Calculated properties

rhombohedral CaLa2Ir (#166) / DFT-r2SCAN / E_f: -0.48 eV/atom
BaMgCuAs2 (I-4m2), (100) surface, 4.2 Å film / DFT-PBEsol / work function Φ: 3.98 eV
trigonal Mo3RuC2N2 (#164) / r²SCAN+SOC / DOS near EF (about ±0.4 eV): 0.537 states/eV per atom
cubic Rh7Ga (#225), Si_Ga, substituted fraction x = 1/4 / SOGGA11 / ΔE_sub: -0.06 eV
Mg2Zn2STe3 (Pm), neutral Te vacancy (site 2 of 3), 32-atom cell, from the pure elements / DFT-HSE06 (remark: doubtful: it includes the strain energy of another functional's geometry) / ΔEf: 3.36 eV
Ir4Al, (100)-oriented film, thickness ≈ 9 Å, indexed as {310} in the underlying cubic cell / DFT (LDA) / DOS near EF (about ±0.2 eV): 0.919 states/eV per atom
monoclinic MnFe2Pt2Ni (#10), Al_Pt, substituted fraction x = 1/16 / DFT-PBEsol / DOS near EF (about ±0.4 eV): 0.995 states/eV per atom / net spin magnetic moment per cell: 0.001 Bohr magnetons / largest single-site spin moment (m_max): 3.364 Bohr magnetons
Rb2ZnGe (Cmcm) / DFT-r2SCAN / harmonic average of the effective mass of holes over crystal directions: 1.310 m_e
half-Heusler TbPtSb / PET-OMat-S (machine-learned potential) / volume: 24.3 Å3/atom
RuCo (R-3m) / GAM / DOS near EF (about ±0.4 eV): 1.398 states/eV per atom / spin polarization near the Fermi level: -25.57 % / largest single-site spin moment (m_max): 1.946 Bohr magnetons
rhombohedral TaNiSi (#166), Ge_Si, substituted fraction x = 1/8 / PET-OMat-S (machine-learned potential) / ΔE_sub: 0.41 eV
orthorhombic CsRbAuP (#38), Ge_P (6-fold site), substituted fraction x = 1/8 / evGW0@r²SCAN / calculated largest spacing between adjacent energy levels near the Fermi level: 1.056 eV / calculated energy gap between occupied and unoccupied states: 1.056 eV